Calculated properties

## gas-phase reaction Al(MeCp)Cl2 → AlCl2 + MeCp
RPBE//PBE0-D3(BJ) results
remark: not checked against measurements
molar enthalpy of reaction at 298 K: 258.2 kJ mol⁻¹

## gas-phase reaction Al(CH3CH(CH2)CH3)2Cl → Al(CH3CH(CH2)CH3)(CH3)Cl + CH3CHCH2
optB88-vdW//PBE0-D3(BJ) results
remark: not checked against measurements
molar enthalpy of reaction at 298 K: 72.6 kJ mol⁻¹

## gas-phase reaction Ta(CH3)3Cl2 → Ta(CH3)2Cl2 + CH3
optB88-vdW//PBE0-D3(BJ) results
remark: not checked against measurements
molar enthalpy of reaction at 298 K: 253.5 kJ mol⁻¹

## Al(CH3)3 + SiF2 → Al(SiF2CH3)(CH3)2 (insertion, gas phase)
PW6B95-D3(BJ)//ωB97X-D3(BJ) results
enthalpy change from reactants to products at 298 K: -132.2 kJ mol⁻¹